Calculated properties

formula, space group, theory, ΔHf [eV per atom]
hexagonal CaAuBi, "P6_3/mmc, hexagonal", PBEsol, -0.64